{"formula": "Tl₂HgNpBr₆", "sg": "R3, No. 146", "xc": "r2SCAN+rVV10 shifted to the HSE06 gap", "calculated absorption onset energy minus bandgap [eV]": 0.15, "threshold energy for direct absorption of 10 per micrometer [eV]": 3.44, "absorption coefficient at 589 nm from direct transitions [per μm]": 0.00, "theoretical maximum power conversion efficiency of a 0.5 μm thick solar cell from direct absorption [%]": 13.2}
{"formula": "VOF2", "sg": "P1", "xc": "r2SCAN+U", "magnetic moment [Bohr magnetons per atom]": 0.2}
{"formula": "Na₂HgSe₂", "sg": "I4/mmm, No. 139", "xc": "r2SCAN+rVV10", "atomic volume [A^3/atom]": 29}
{"formula": "C₁₄H₁₇NO₃S", "sg": "P2₁, No. 4", "xc": "r2SCAN+rVV10 shifted to the HSE06 gap", "nb(589 nm)": 1.75, "index of refraction at 589 nm for light polarized 43° from the c-axis": 1.77, "589 nm refractive index along an indicatrix axis inclined at 36° to a": 1.81}
{"formula": "Pb₂NbO₂(SeO₃)₂Cl", "sg": "P2₁, No. 4", "xc": "r²SCAN", "B/G": 1.51, "P-wave velocity VP [km/s]": 3.43, "transverse acoustic velocity [km/s]": 2.04, "average elastic wave velocity vm [km/s]": 2.25, "Debye temperature θD [K]": 262, "minimum lattice thermal conductivity κ_min [W/(m·K)]": 0.64}
{"formula": "MgAl₂B₂₈", "sg": "P1, No. 1", "xc": "r²SCAN", "avg. Bader charge (Mg) [e]": 1.73, "avg. Bader charge (Al) [e]": 2.42, "avg. Bader charge (B) [e]": -0.23}
{"formula": "CoInAs", "sg": "Pmn21", "xc": "r²SCAN", "interband ε2 averaged over 800–2500 nm": 22}
{"formula": "Cs2Hg3F8", "sg": "C2/m", "xc": "r²SCAN", "Cs 5p electron count per atom (filled states)": 6.0, "centre of gravity of the occupied Cs 5p states with respect to the top of the valence band [eV]": -5.48, "Hg 5d electron count per atom (filled states)": 9.9, "centre of gravity of the occupied Hg 5d states with respect to the top of the valence band [eV]": -3.83, "F 2p electron count per atom (filled states)": 5.7, "centre of gravity of the occupied F 2p states with respect to the top of the valence band [eV]": -2.20}
{"formula": "Sr₂Ir₄Ge₃As", "sg": "P-4m2, No. 115", "xc": "r²SCAN", "magnitude of CQ(As) [MHz]": 57.4, "As NQR frequency ν_NQR (highest line) [MHz]": 28.7}
{"formula": "C₅H₈LiNO₄", "sg": "P2₁2₁2₁, No. 19", "xc": "r2SCAN+rVV10", "hole eff. mass (b direction) [mₑ]": 2.0, "mh* along a [mₑ]": 13, "mh* (∥ c) [mₑ]": 27}
{"formula": "ScCr₂B₆", "sg": "Immm, No. 71", "xc": "r²SCAN", "avg. Bader charge (Sc) [e]": 1.65, "avg. Bader charge (Cr) [e]": 0.93, "avg. Bader charge (B) [e]": -0.59}
{"formula": "C₁₀H₂₀O₇", "sg": "P-1, No. 2", "xc": "r2SCAN+rVV10", "E(VB) − E(VB−1) [eV]": 0.05}
{"formula": "TlAuVCl6", "sg": "P1", "xc": "r2SCAN+U+rVV10", "Tl 6s electron count per atom (filled states)": 1.9, "centre of gravity of the occupied Tl 6s states with respect to the top of the valence band [eV]": -3.45, "Tl 6p electron count per atom (filled states)": 0.8, "Au 5d electron count per atom (filled states)": 9.6, "centre of gravity of the occupied Au 5d states with respect to the top of the valence band [eV]": -2.13, "V 3d electron count per atom (filled states)": 3.4}
{"formula": "Ti₄CuSi₄", "sg": "C2/m, No. 12", "xc": "r²SCAN", "interband ε2 averaged over 800–2500 nm": 37}
{"formula": "Ba₂BiSbO₆", "sg": "Pn-3, No. 201", "xc": "r²SCAN", "shortest Sb–O bond length [Å]": 2.00, "shortest Bi–O bond length [Å]": 2.31, "shortest Ba–O bond length [Å]": 2.86}
{"formula": "V₄Cr", "sg": "R-3m, No. 166", "xc": "r²SCAN", "spontaneous magnetization [T]": 0.26, "spin polarisation at the Fermi level [%]": -8}
{"formula": "MgAu₆Al₅", "sg": "Cmmm, No. 65", "xc": "r²SCAN", "Fermi-level DOS including spin-orbit effects [per eV per atom]": 0.25}
{"formula": "chromium(III) arsenate", "sg": "Imma, No. 74", "xc": "HSE", "calculated energy gap [eV]": 4.5}
{"formula": "eight-layer shifted hexagonal perovskite Ba₈CoNb₆O₂₄", "xc": "r2SCAN+U shifted to the HSE06 gap", "threshold energy for direct absorption of 1 per micrometer [eV]": 3.95, "calculated absorption onset energy minus bandgap [eV]": 0.67, "threshold energy for direct absorption of 10 per micrometer [eV]": 4.64, "absorption coefficient at 589 nm from direct transitions [per μm]": 0.00, "theoretical maximum power conversion efficiency of a 0.5 μm thick solar cell from direct absorption [%]": 0.2}
{"formula": "C12H18Cl3NO2Si2Ti", "sg": "P-1", "xc": "r2SCAN+rVV10", "Cl 3p electron count per atom (filled states)": 5.4, "centre of gravity of the occupied Cl 3p states with respect to the top of the valence band [eV]": -2.81}
{"formula": "MgBr₂·6H₂O", "sg": "C2/m, No. 12", "xc": "r2SCAN+rVV10 shifted to the HSE06 gap", "n∞": 1.58, "optical dielectric constant": 2.48, "index of refraction at 589 nm": 1.59, "zero-frequency electronic birefringence Δn(0)": 0.039, "Δn at 589 nm": 0.040, "Abbe coefficient": 46}
{"formula": "Ga2UBr8", "sg": "C2/m", "xc": "r2SCAN+rVV10", "spontaneous magnetization [T]": 0.063}
{"formula": "Rb₃Os₂Br₉", "sg": "P6₃/mmc, No. 194", "xc": "r2SCAN+rVV10", "shear modulus G [GPa]": 9.3, "Young's modulus (Y) [GPa]": 23.9, "lateral contraction ratio ν": 0.28, "ρ_calc [g cm⁻³]": 5.39, "bulk modulus (K) [GPa]": 18.3, "universal anisotropy index A^U": 0.55}
{"formula": "Cu₂AuGe₄", "sg": "C2/m, No. 12", "xc": "r²SCAN", "⟨V_Bader⟩(Cu) [Å3]": 12.8, "⟨V_Bader⟩(Au) [Å3]": 22.1, "⟨V_Bader⟩(Ge) [Å3]": 18.0}
{"formula": "Ga4SnSb2Te", "sg": "I-42m", "xc": "r2SCAN+rVV10", "me* (∥ ab) [mₑ]": 0.036, "effective mass of electrons along the crystallographic c axis [mₑ]": 0.036}
{"formula": "Ti4MnRh", "sg": "P4/mmm", "xc": "r²SCAN", "optical dielectric constant (real part, 633 nm)": 0.46, "imaginary part of the relative permittivity at 633 nm": 29}
{"formula": "diiron silicide", "sg": "P-3m1, No. 164", "xc": "r²SCAN", "relative change in magnetic moment per unit volumetric strain, (dM/M)/(dV/V)": 1.24, "bulk modulus (K) [GPa]": 241}
{"formula": "Zr5CuZn4", "sg": "P4/mmm", "xc": "r²SCAN", "ΔEf [eV atom⁻¹]": -0.3}
{"formula": "Fe₂Pd₃", "sg": "Cmcm, No. 63", "xc": "r²SCAN", "worst-axis ρ0λ [×10⁻¹⁶ Ω m²]": 14.4, "current spin polarization [%]": 71}
{"formula": "Nb₃V₃Sb₂", "sg": "R32, No. 155", "xc": "r²SCAN", "σ_abs/V for a small spherical nanoparticle in water at λ = 400–700 nm [μm²/μm³]": 11, "σ_abs/V for a small spherical nanoparticle in water at λ = 700–1350 nm [μm²/μm³]": 3.4}
{"formula": "zinc difluoride", "sg": "Pbcn, No. 60", "xc": "r2SCAN shifted to the HSE06 gap", "threshold energy for direct absorption of 1 per micrometer [eV]": 7.18, "calculated absorption onset energy minus bandgap [eV]": 0.90, "threshold energy for direct absorption of 10 per micrometer [eV]": 7.90, "absorption coefficient at 589 nm from direct transitions [per μm]": 0.00, "theoretical maximum power conversion efficiency of a 0.5 μm thick solar cell from direct absorption [%]": 0.0}
{"formula": "titanite-type CaSi₂O₅", "xc": "r²SCAN", "zz component of the Ca electric-field-gradient tensor in its principal axis system [×10²¹ V/m²]": 5.40, "(Vxx − Vyy)/Vzz at the Ca site": 0.38, "magnitude of CQ(Ca) [MHz]": 5.33, "Ca NQR frequency ν_NQR (highest line) [MHz]": 1.13}